Computed values

Calculations on dissociative electron attachment to gas-phase RhOI yielding RhO⁻ + I with B2GP-PLYP-D3(BJ)//ωB97X-D3(BJ) (remark: not checked against measurements) yield a minimum energy thermochemically required for the reaction at 0 K of 0.96 eV.